Calculated properties

In4Al2PAs5 (P3m1, trigonal)
functional: GGA-PBEsol
E_f: -0.25 eV atom⁻¹

NbWTi2Si4 (Pmm2, orthorhombic)
functional: HSE
remark: doubtful: it includes the strain energy of another functional's geometry
E_f: -0.35 eV atom⁻¹

CsAuS (Cmcm, orthorhombic)
functional: MACE-MPA-0 (machine-learned potential)
remark: doubtful: it relaxed to a cell whose proportions differ from the given one's by over 8%
E_f: -0.80 eV atom⁻¹

LiCd2GaS4 (I-42m, tetragonal)
functional: r²SCAN
E_f: -1.02 eV atom⁻¹

Mg4Sn3GeSb8 (P1, triclinic)
functional: r²SCAN
E_f: -0.19 eV atom⁻¹

TiRu4Al3 (I4/mmm, tetragonal)
functional: rVV10
E_f: -0.70 eV atom⁻¹

Zn3SeTeS (Cc, monoclinic)
functional: SevenNet-0+D3(BJ) (machine-learned potential)
E_f: -0.62 eV atom⁻¹

Ba2ZnCu (P4/mmm, tetragonal)
functional: PET-MAD-S 1.6 (machine-learned potential)
E_f: -0.05 eV atom⁻¹

Co7Cu (Fm-3m, cubic)
functional: r²SCAN
E_f: 0.04 eV atom⁻¹

TlInPBi (Cc, monoclinic)
functional: DFT-LDA
E_f: 0.08 eV atom⁻¹

IrPdIn (C2/m, monoclinic)
functional: MACE-MPA-0 (machine-learned potential)
E_f: -0.11 eV atom⁻¹

V6PtAl (Pm-3, cubic)
functional: AM05
E_f: -0.32 eV atom⁻¹

Nb2Si (P6_3/mmc, hexagonal)
functional: DFT-LDA
E_f: -0.39 eV atom⁻¹

C3Si2 (Imm2, orthorhombic)
functional: GGA-PBEsol
E_f: 0.40 eV atom⁻¹

BeCuAgSnTe4 (I-4)
functional: HSE
E_f: -0.28 eV atom⁻¹

PNSe (I212121)
functional: MACE-MPA-0 (machine-learned potential)
E_f: 0.05 eV atom⁻¹

Ca2LaS3 (P-3m1, trigonal)
functional: r2SCAN+SOC
E_f: -2.43 eV atom⁻¹

Ba2CrNbO6 (Fm-3m, cubic)
functional: rev-vdW-DF2
remark: not the ground state; doubtful: it includes the strain energy of another functional's geometry
E_f: -2.98 eV atom⁻¹

InGaAsSb (P2_1/m, monoclinic)
functional: HSE
E_f: 0.00 eV atom⁻¹

NbSnSSe3 (P3m1, trigonal)
functional: optB86b-vdW
remark: doubtful: it includes the strain energy of another functional's geometry
E_f: -0.61 eV atom⁻¹

Sc3Ti3Ru2Al4 (I4/mmm, tetragonal)
functional: r2SCAN+D3(BJ)-ATM
E_f: -0.53 eV atom⁻¹

Y2AuPd (Fm-3m, cubic)
functional: GGA-PBEsol
E_f: -0.85 eV atom⁻¹

Ga5PAs3Sb (R3m, rhombohedral)
functional: PET-OMat-S+D3(BJ) (machine-learned potential)
E_f: -0.24 eV atom⁻¹

GeZr2TiO8 (Cmm2, orthorhombic)
functional: GGA-PBEsol
E_f: -2.89 eV atom⁻¹